First-principles data

## Rb2NdScSe4 (space group R-3m)
HSE06 results
remark: 4f levels left out
calculated band gap: 2.39 eV